ZrSiO$_{4}$ (110)/MgO (100) by r2SCAN+rVV10 => ideal work of separation 0.854 J/m², minimum distance across the interface d$_{min}$ 2.09 Å, interface dipole potential 1.21 eV
Fm-3m RbCl(100) on R-3m AgScO2(01-12) by r2SCAN+rVV10 => ideal work of separation 0.460 J/m², minimum distance across the interface d$_{min}$ 2.74 Å, interface dipole potential -0.885 eV
Al (110)/YbSi$_{2}$ (10$\bar{1}$1) by r2SCAN+rVV10 => ideal work of separation 1.49 J/m², minimum distance across the interface d$_{min}$ 2.47 Å
F-43m CdTe(110) on P42/nmc HgI2(001) by r2SCAN+rVV10 => ideal work of separation 0.201 J/m², minimum distance across the interface d$_{min}$ 3.49 Å, interface dipole potential 0.107 eV
R3c Ag3AsS3(11-20) on P-3m1 CaMg2As2(10-11) by r2SCAN+rVV10 => ideal work of separation 0.964 J/m², minimum distance across the interface d$_{min}$ 2.44 Å, interface dipole potential 1.39 eV
CaCO$_{3}$ (10$\bar{1}$4)/KBiS$_{2}$ (10$\bar{1}$1) by r2SCAN+rVV10 => ideal work of separation 0.355 J/m², minimum distance across the interface d$_{min}$ 2.59 Å, interface dipole potential 0.123 eV
Au (111)/BaMg$_{2}$P$_{2}$ (0001) by r2SCAN+rVV10 (remark: this method failed a lab check: work of separation) => ideal work of separation 1.42 J/m²
LiNbO$_{2}$ (0001)/InGaO$_{3}$ (0001) by r2SCAN+rVV10 => ideal work of separation 1.13 J/m², minimum distance across the interface d$_{min}$ 1.87 Å, interface dipole potential -1.98 eV